Within r2SCAN, ZrMn3B2 in #191 is found to have an unscreened Drude plasma energy of 3.95 eV, a minimum Drude plasma frequency over polarization directions of 2.99 eV, a lowest plasmon frequency of 20.36 eV, a total solar absorptance of an opaque surface of 44 %, a daylight transmittance of a 10 nm film of 23 % and a width of the energy range where the principal components of Re ε differ in sign of 0.00 eV.
Within r2SCAN, SrPd2AsH in #63 is found to have an unscreened Drude plasma energy of 3.55 eV, a minimum Drude plasma frequency over polarization directions of 2.61 eV, a lowest plasmon frequency of 13.82 eV, a total solar absorptance of an opaque surface of 57 %, a daylight transmittance of a 10 nm film of 48 % and a width of the energy range where the principal components of Re ε differ in sign of 0.00 eV.
YSc2Ga2 in #127 was studied in r2SCAN, where its unscreened Drude plasma energy equals 2.80 eV, its minimum Drude plasma frequency over polarization directions equals 1.94 eV, its lowest plasmon frequency equals 13.73 eV, its LSPR quality factor −ε′/ε″ (λ = 633 nm) equals 0.26, its total solar absorptance of an opaque surface equals 43 % and its daylight transmittance of a 10 nm film equals 33 %.
Within r2SCAN, SrAcZn2 in Fm-3m is found to have an unscreened Drude plasma energy of 4.58 eV, a lowest plasmon frequency of 10.56 eV, a LSPR quality factor −ε′/ε″ (λ = 633 nm) of 0.22, a total solar absorptance of an opaque surface of 35 %, a daylight transmittance of a 10 nm film of 21 % and a mean interband ε″ (800–2500 nm) of 34.